When As on Zn's site in wurtzite ZnO (space group P63mc) (in its lowest form at each charge) is calculated with HSE06 (remark: not checked against measurements), the (+3/+1) charge transition level above the VBM at -1.5% hydrostatic volume change is 1.682 eV, the (+3/+1) charge transition level above the VBM at +1.5% hydrostatic volume change is 1.788 eV, the CTL (+3/+1) referenced to the valence band edge, -2% in-plane biaxial strain on (001) is 1.546 eV, the CTL (+3/+1) referenced to the valence band edge, +2% in-plane biaxial strain on (001) is 1.940 eV, the CTL (+3/+1) referenced to the valence band edge at -1% strain, uniaxial loading along [100] is 1.690 eV and the CTL (+3/+1) referenced to the valence band edge at +1% strain, uniaxial loading along [100] is 1.746 eV.
When substitutional beryllium on the aluminum site in sapphire (aluminum(III) oxide) (lowest formation energy configuration for each q) is calculated with HSE06 (remark: the supercell may bias an open shell's anisotropy; not checked against measurements), the (+1/0) charge transition level above the VBM at -1.5% hydrostatic volume change is 0.802 eV, the (+1/0) charge transition level above the VBM at +1.5% hydrostatic volume change is 0.860 eV, the CTL (+1/0) referenced to the valence band edge, -2% in-plane biaxial strain on (001) is 0.734 eV, the CTL (+1/0) referenced to the valence band edge, +2% in-plane biaxial strain on (001) is 0.739 eV, the (+1/0) charge transition level above the VBM at -1% strain under uniaxial stress along [100], most favorable defect orientation is 0.809 eV and the (+1/0) charge transition level above the VBM at +1% strain under uniaxial stress along [100], most favorable defect orientation is 0.811 eV.
We ran HSE06 on antisite gallium on the arsenic sublattice in CuAu-type InGaAs2 (ordered phase of the alloy, minimum-energy defect configuration at each q) (remark: not checked against measurements) and found that its (0/-1) charge transition level above the VBM at -1.5% hydrostatic volume change is 0.592 eV and its CTL (0/-1) referenced to the valence band edge, -2% in-plane biaxial strain on (001) is 0.633 eV.
We ran HSE06 on substitutional cobalt on the aluminum site in w-aluminium nitride (lowest formation energy configuration for each q) (remark: not checked against measurements) and found that its (+1/0) charge transition level above the VBM at -1.5% hydrostatic volume change is 0.578 eV, its (+1/0) charge transition level above the VBM at +1.5% hydrostatic volume change is 0.550 eV, its CTL (+1/0) referenced to the valence band edge, -2% in-plane biaxial strain on (001) is 0.772 eV, its CTL (+1/0) referenced to the valence band edge, +2% in-plane biaxial strain on (001) is 0.355 eV, its (+1/0) charge transition level above the VBM at -1% strain under uniaxial stress along [100], most favorable defect orientation is 0.598 eV and its (+1/0) charge transition level above the VBM at +1% strain under uniaxial stress along [100], most favorable defect orientation is 0.520 eV.
When a zirconium interstitial in c-elemental silicon (lowest formation energy configuration for each q) is calculated with HSE06 (remark: the spin is unsure), the (+1/0) charge transition level above the VBM at -1.5% hydrostatic volume change is 0.826 eV, the (+1/0) charge transition level above the VBM at +1.5% hydrostatic volume change is 0.875 eV, the thermodynamic transition level +1/0 above the valence band edge for -2% biaxial strain on (001), in the most stable defect orientation is 0.668 eV, the thermodynamic transition level +1/0 above the valence band edge for +2% biaxial strain on (001), in the most stable defect orientation is 0.657 eV, the (+1/0) charge transition level above the VBM at -1% strain under uniaxial stress along [110], most favorable defect orientation is 0.758 eV and the (+1/0) charge transition level above the VBM at +1% strain under uniaxial stress along [110], most favorable defect orientation is 0.812 eV.
When substitutional manganese on the hafnium site in hafnium zirconate (HfZrO4) (space group #7) (ordered phase of the alloy, minimum-energy defect configuration at each q) is calculated with HSE06 (remark: the supercell may bias an open shell's anisotropy; not checked against measurements), the (0/-1) charge transition level above the VBM at -1.5% hydrostatic volume change is 1.834 eV, the (0/-1) charge transition level above the VBM at +1.5% hydrostatic volume change is 1.785 eV, the CTL (0/-1) referenced to the valence band edge, -2% in-plane biaxial strain on (001) is 1.776 eV, the CTL (0/-1) referenced to the valence band edge, +2% in-plane biaxial strain on (001) is 1.904 eV, the CTL (0/-1) referenced to the valence band edge at -1% strain, uniaxial loading along [100] is 1.761 eV and the CTL (0/-1) referenced to the valence band edge at +1% strain, uniaxial loading along [100] is 1.856 eV.
When substitutional silver on the gallium site in indium gallium zinc oxide (InGaZnO4) (space group #10) (ordered cations, ground-state configuration in each charge state) is calculated with HSE06 (remark: the supercell may bias an open shell's anisotropy; not checked against measurements), the (+1/0) charge transition level above the VBM at -1.5% hydrostatic volume change is 0.282 eV, the (+1/0) charge transition level above the VBM at +1.5% hydrostatic volume change is 0.359 eV, the CTL (+1/0) referenced to the valence band edge, -2% in-plane biaxial strain on (001) is 0.547 eV, the CTL (+1/0) referenced to the valence band edge, +2% in-plane biaxial strain on (001) is 0.143 eV, the CTL (+1/0) referenced to the valence band edge at -1% strain, uniaxial loading along [100] is 0.378 eV and the CTL (+1/0) referenced to the valence band edge at +1% strain, uniaxial loading along [100] is 0.259 eV.
When substitutional platinum on the zirconium site in baddeleyite (zirconium(IV) oxide) (lowest formation energy configuration for each q) is calculated with HSE06 (remark: the supercell may bias an open shell's anisotropy; not checked against measurements), the (+1/0) charge transition level above the VBM at -1.5% hydrostatic volume change is 0.848 eV, the (+1/0) charge transition level above the VBM at +1.5% hydrostatic volume change is 0.908 eV, the CTL (+1/0) referenced to the valence band edge, -2% in-plane biaxial strain on (001) is 1.037 eV, the CTL (+1/0) referenced to the valence band edge, +2% in-plane biaxial strain on (001) is 0.812 eV, the CTL (+1/0) referenced to the valence band edge at -1% strain, uniaxial loading along [100] is 0.895 eV and the CTL (+1/0) referenced to the valence band edge at +1% strain, uniaxial loading along [100] is 0.849 eV.
We ran HSE06 on the vacancy–vacancy complex (V_O–V_Be) in wurtzite beryllium monoxide (space group #186) (lowest formation energy configuration for each q) (remark: not checked against measurements) and found that its (0/-1) charge transition level above the VBM at -1.5% hydrostatic volume change is 5.437 eV, its (0/-1) charge transition level above the VBM at +1.5% hydrostatic volume change is 5.536 eV, its CTL (0/-1) referenced to the valence band edge, -2% in-plane biaxial strain on (001) is 5.364 eV, its CTL (0/-1) referenced to the valence band edge, +2% in-plane biaxial strain on (001) is 5.506 eV, its (0/-1) charge transition level above the VBM at -1% strain under uniaxial stress along [100], most favorable defect orientation is 5.482 eV and its (0/-1) charge transition level above the VBM at +1% strain under uniaxial stress along [100], most favorable defect orientation is 5.511 eV.
When a nitrogen vacancy in β-trisilicon tetranitride (lowest formation energy configuration for each q) is calculated with HSE06 (remark: the supercell may bias an open shell's anisotropy; its two charges lie on unlike sites or axes; not checked against measurements), the (0/-1) charge transition level above the VBM at -1.5% hydrostatic volume change is 2.986 eV, the (0/-1) charge transition level above the VBM at +1.5% hydrostatic volume change is 3.015 eV, the CTL (0/-1) referenced to the valence band edge, +2% in-plane biaxial strain on (001) is 3.528 eV and the (0/-1) charge transition level above the VBM at -1% strain under uniaxial stress along [100], most favorable defect orientation is 2.976 eV.
When the copper–nitrogen complex (Cu_i–N_O) in monoclinic hafnium(IV) oxide (lowest formation energy configuration for each q) is calculated with HSE06 (remark: the supercell may bias an open shell's anisotropy; its two charges lie on unlike sites or axes; not checked against measurements), the (+1/0) charge transition level above the VBM at -1.5% hydrostatic volume change is 2.253 eV, the (+1/0) charge transition level above the VBM at +1.5% hydrostatic volume change is 2.251 eV, the CTL (+1/0) referenced to the valence band edge, -2% in-plane biaxial strain on (001) is 2.196 eV, the CTL (+1/0) referenced to the valence band edge, +2% in-plane biaxial strain on (001) is 2.302 eV, the CTL (+1/0) referenced to the valence band edge at -1% strain, uniaxial loading along [100] is 2.224 eV and the CTL (+1/0) referenced to the valence band edge at +1% strain, uniaxial loading along [100] is 2.266 eV.
When interstitial H next to interstitial H in ZrSiO4 (space group I41/amd) (in its lowest form at each charge) is calculated with HSE06 (remark: the pair may not be bound; not checked against measurements), the (0/-2) charge transition level above the VBM at -1.5% hydrostatic volume change is 5.656 eV, the (0/-2) charge transition level above the VBM at +1.5% hydrostatic volume change is 5.583 eV, the CTL (0/-2) referenced to the valence band edge, -2% in-plane biaxial strain on (001) is 5.589 eV, the CTL (0/-2) referenced to the valence band edge, +2% in-plane biaxial strain on (001) is 5.609 eV, the (0/-2) charge transition level above the VBM at -1% strain under uniaxial stress along [100], most favorable defect orientation is 5.604 eV and the (0/-2) charge transition level above the VBM at +1% strain under uniaxial stress along [100], most favorable defect orientation is 5.611 eV.
We ran HSE06 on Rh on C's site in C (space group Fd-3m) (in its lowest form at each charge) (remark: the spin is unsure) and found that its (0/-1) charge transition level above the VBM at -1.5% hydrostatic volume change is 4.245 eV, its (0/-1) charge transition level above the VBM at +1.5% hydrostatic volume change is 4.187 eV, its thermodynamic transition level 0/-1 above the valence band edge for -2% biaxial strain on (001), in the most stable defect orientation is 4.001 eV, its thermodynamic transition level 0/-1 above the valence band edge for +2% biaxial strain on (001), in the most stable defect orientation is 3.700 eV, its (0/-1) charge transition level above the VBM at -1% strain under uniaxial stress along [110], most favorable defect orientation is 4.123 eV and its (0/-1) charge transition level above the VBM at +1% strain under uniaxial stress along [110], most favorable defect orientation is 3.974 eV.
When substitutional boron on the carbon site in 4H-carborundum (lowest formation energy configuration for each q) is calculated with HSE06 (remark: not checked against measurements), the (+1/0) charge transition level above the VBM at -1.5% hydrostatic volume change is 0.180 eV, the (+1/0) charge transition level above the VBM at +1.5% hydrostatic volume change is 0.175 eV, the CTL (+1/0) referenced to the valence band edge, -2% in-plane biaxial strain on (001) is 0.190 eV, the (+1/0) charge transition level above the VBM at -1% strain under uniaxial stress along [100], most favorable defect orientation is 0.068 eV and the (+1/0) charge transition level above the VBM at +1% strain under uniaxial stress along [100], most favorable defect orientation is 0.083 eV.
We ran HSE06 on the hydrogen–hydrogen complex (H_i–H_i) in alpha-gallium mononitride (lowest formation energy configuration for each q) (remark: the pair may not be bound; not checked against measurements) and found that its (+2/0) charge transition level above the VBM at -1.5% hydrostatic volume change is 1.762 eV, its (+2/0) charge transition level above the VBM at +1.5% hydrostatic volume change is 1.898 eV, its CTL (+2/0) referenced to the valence band edge, -2% in-plane biaxial strain on (001) is 1.676 eV, its CTL (+2/0) referenced to the valence band edge, +2% in-plane biaxial strain on (001) is 1.835 eV, its (+2/0) charge transition level above the VBM at -1% strain under uniaxial stress along [100], most favorable defect orientation is 1.771 eV and its (+2/0) charge transition level above the VBM at +1% strain under uniaxial stress along [100], most favorable defect orientation is 1.827 eV.
We ran HSE06 on interstitial B in BN (space group F-43m) (in its lowest form at each charge) (remark: not checked against measurements) and found that its (+1/0) charge transition level above the VBM at -1.5% hydrostatic volume change is 3.845 eV, its (+1/0) charge transition level above the VBM at +1.5% hydrostatic volume change is 3.742 eV, its thermodynamic transition level +1/0 above the valence band edge for -2% biaxial strain on (001), in the most stable defect orientation is 3.898 eV, its thermodynamic transition level +1/0 above the valence band edge for +2% biaxial strain on (001), in the most stable defect orientation is 3.569 eV, its (+1/0) charge transition level above the VBM at -1% strain under uniaxial stress along [110], most favorable defect orientation is 3.750 eV and its (+1/0) charge transition level above the VBM at +1% strain under uniaxial stress along [110], most favorable defect orientation is 3.748 eV.
We ran HSE06 on substitutional chlorine on the phosphorus site in zinc-blende gallium monophosphide (lowest formation energy configuration for each q) (remark: not checked against measurements) and found that its (+2/0) charge transition level above the VBM at -1.5% hydrostatic volume change is 1.519 eV, its (+2/0) charge transition level above the VBM at +1.5% hydrostatic volume change is 1.586 eV, its thermodynamic transition level +2/0 above the valence band edge for -2% biaxial strain on (001), in the most stable defect orientation is 1.265 eV, its thermodynamic transition level +2/0 above the valence band edge for +2% biaxial strain on (001), in the most stable defect orientation is 1.401 eV, its (+2/0) charge transition level above the VBM at -1% strain under uniaxial stress along [110], most favorable defect orientation is 1.411 eV and its (+2/0) charge transition level above the VBM at +1% strain under uniaxial stress along [110], most favorable defect orientation is 1.514 eV.
We ran HSE06 on the hydrogen–carbon complex (H_i–C_O) in alpha-quartz silicon(IV) oxide (space group #154) (lowest formation energy configuration for each q) (remark: the supercell may bias an open shell's anisotropy; not checked against measurements) and found that its (+1/0) charge transition level above the VBM at -1.5% hydrostatic volume change is 1.576 eV, its (+1/0) charge transition level above the VBM at +1.5% hydrostatic volume change is 1.535 eV, its CTL (+1/0) referenced to the valence band edge, -2% in-plane biaxial strain on (001) is 1.628 eV, its (+1/0) charge transition level above the VBM at -1% strain under uniaxial stress along [100], most favorable defect orientation is 1.575 eV and its (+1/0) charge transition level above the VBM at +1% strain under uniaxial stress along [100], most favorable defect orientation is 1.528 eV.
We ran HSE06 on the magnesium–carbon complex (Mg_Ga–C_O) in beta-gallium sesquioxide (space group #12) (lowest formation energy configuration for each q) (remark: the pair may not be bound; the supercell may bias an open shell's anisotropy; its two charges lie on unlike sites or axes; not checked against measurements) and found that its (0/-1) charge transition level above the VBM at -1.5% hydrostatic volume change is 3.383 eV, its (0/-1) charge transition level above the VBM at +1.5% hydrostatic volume change is 3.290 eV, its CTL (0/-1) referenced to the valence band edge, +2% in-plane biaxial strain on (001) is 2.749 eV, its CTL (0/-1) referenced to the valence band edge at -1% strain, uniaxial loading along [100] is 3.500 eV and its CTL (0/-1) referenced to the valence band edge at +1% strain, uniaxial loading along [100] is 3.165 eV.
When Si on Y's site in cubic Y2O3 (space group Ia-3) (in its lowest form at each charge) is calculated with HSE06 (remark: the supercell may bias an open shell's anisotropy; not checked against measurements), the (+2/+1) charge transition level above the VBM at -1.5% hydrostatic volume change is 0.645 eV, the (+2/+1) charge transition level above the VBM at +1.5% hydrostatic volume change is 0.719 eV, the thermodynamic transition level +2/+1 above the valence band edge for -2% biaxial strain on (001), in the most stable defect orientation is 0.647 eV, the thermodynamic transition level +2/+1 above the valence band edge for +2% biaxial strain on (001), in the most stable defect orientation is 0.678 eV, the (+2/+1) charge transition level above the VBM at -1% strain under uniaxial stress along [110], most favorable defect orientation is 0.697 eV and the (+2/+1) charge transition level above the VBM at +1% strain under uniaxial stress along [110], most favorable defect orientation is 0.663 eV.